Simulation summary

binary-encounter-Bethe (BEB) theory on G0W0 levels//ωB97X-D3(BJ) gives gaseous InHEt (name: ethylhydridoindium) (remark: not checked against measurements) a rate coefficient for ionization by electron impact (Maxwell–Boltzmann distribution, k_BT_e = 2 eV) of 7.9e-16 m³/s, a rate coefficient for ionization by electron impact (Maxwell–Boltzmann distribution, k_BT_e = 3 eV) of 4.3e-15 m³/s, a rate coefficient for ionization by electron impact (Maxwell–Boltzmann distribution, k_BT_e = 5 eV) of 2.1e-14 m³/s and a rate coefficient for ionization by electron impact (Maxwell–Boltzmann distribution, k_BT_e = 10 eV) of 9.2e-14 m³/s.
DFT-r2SCAN predicts that the C-Mg pair (C_O–Mg_Hf) in baddeleyite-type HfO2 (charge -2, on the O site with 3 Hf at 2.04 to 2.14 Å) (remark: such values missed their lab check, which had only other elements; the frozen core may make Hf's shifts 10 to 20% too large) has a Hf 4f XPS binding energy shift from the pristine host (initial-state approximation, one atom 2.2 Å away from the defect center) of -0.69 eV, a Hf 4f XPS binding energy shift from the pristine host (initial-state approximation, one atom 2.3 Å away from the defect center) of -0.88 eV and a Hf 4f XPS binding energy shift from the pristine host (initial-state approximation, one atom 3.6 Å away from the defect center) of -0.58 eV.
rev-vdW-DF2//r²SCAN+rVV10 gives initially bare Si(111), with adatoms and rest atoms (2×2), after adsorbing 7.8 HBr per nm² (1.53 nm² cell) (remark: a rebuilt layer, which a real surface needn't reach; r2SCAN+rVV10 missed its lab check on level shifts) a change in the vacuum level from the unmodified surface, with potentials aligned deep in the slab of 0.56 eV.
r²SCAN+rVV10 predicts that the band of the bend of CH bonded to two C and Ru (mixed with the wag of CH2 bonded to two C; the 3rd highest in wavenumber of 7 such; one mode per cell) at the reacting site after the step Ru(chd)(CO)3 → Ru(chd)(CO)2* + CO (chd = 1,3-cyclohexadiene) on hydroxylated α-Al2O3(0001), with 15.3 bridging OH per nm² (1.4 nm² cell) (remark: such values missed their lab check in r2SCAN+rVV10; the product may have lower forms) has a harmonic frequency ω of 1173 1/cm and a harmonic vibrational frequency upon H-to-D isotopic substitution of 845 1/cm.
harmonic transition-state theory on optB88-vdW//rev-vdW-DF2 gives CH3CH(CH3)NH2* → CH3CH(CH3)NH* + H* on η2-CuAl(001) (Al/Cu-terminated, axis convention b < c < a) (remark: the same calculation in rev-vdW-DF2 missed its lab check on barriers) a log10 of the forward rate coefficient in s⁻¹ at 200 °C of 4.9, a log10 of the forward rate coefficient in s⁻¹ at 300 °C of 6.4, a log10 of the forward rate coefficient in s⁻¹ at 400 °C of 7.4, a log10 of the reverse rate coefficient in s⁻¹ per surface site at 300 °C, for unit coverages of the reacting species of 2.0 and a log10 of the reaction probability per incident gas molecule at 300 °C of 0.0.
r²SCAN ΔSCF predicts that Ge on Si's site next to a vacancy of N in β-Si3N4 (P63/m) (charge +3, on the N site with 3 Si at 1.73 Å, atom: Ge with 3 N at 1.75 to 1.76 Å, part of the defect) (remark: such values missed their lab check) has a ΔEB(Ge 2p) relative to Ge_Si (q = 0) of 2.25 eV, an initial-state contribution to the Ge 2p core-level shift relative to substitutional Ge on the Si site in charge state 0 of 2.42 eV and a Ge 2p XPS shift due to final-state effects (referenced to germanium substituting for silicon in the 0 charge state) of -0.17 eV.
DD-PBE0 on HSE06 geometries gives the Ag-N pair (Ag_Zn–N_O) in wurtzite ZnO (P6_3mc, No. 186) (charge +2, spin 1, about Cs symmetry, nucleus: O with 4 Zn at 1.90 to 2.01 Å, 2.86 Å from the atom with the most spin, mean of 2 alike) a ¹⁷O Fermi contact term of -4.37 MHz, an anisotropic ¹⁷O hyperfine coupling constant b (A∥ = a + 2b) of -1.66 MHz, a quadrupolar coupling constant χ of oxygen-17 of -1.52 MHz and a N↑ − N↓ in the atom's Voronoi cell of 0.020 electrons.
r²SCAN ΔSCF gives a hydroxyl's O at an O vacancy holding two H (charge +2) in non-crystalline Ga-Zn oxide of metal composition Ga:Zn = 5:1 (remark: a learned potential made the glass; without the cell's charged background, about 0.2 eV higher per unit of positive charge) an average O 1s binding energy shift of 8 sites with respect to the O average in the defect-free film of 1.49 eV, an O 1s core-level binding energy shift relative to the O average in the defect-free film (minimum over 8 sites) of 0.91 eV and a XPS binding-energy shift of O 1s from the oxygen average in the defect-free film (highest value among 8 sites) of 2.11 eV.